| Formula | Space group | System | Method | Result |
|---|---|---|---|---|
| SbI3 (antimony(III) iodide) | - | two-dimensional (2D) nanosheet | PET-OMat-S+D3(BJ) (machine-learned potential) | mean in-plane stiffness (2D Young's modulus) 14.24 N/m |
| rhombohedral Ca2NI | R-3m | (11-20) facet, 5.6 Å thick film | HSE06@PBE | calculated direct gap E_g,dir 1.619 eV |
| orthorhombic Zn6S3SeTe2 | Pmm2 | neutral interstitial hydrogen atom, vs. pure elements, 24 atoms/cell | GGA-PBEsol | formation enthalpy 1.87 eV |
| orthorhombic MgZnSnO4 | Imma | - | MACE-MPA-0 (machine-learned potential) | mean atomic volume 11.8 Å^3/atom |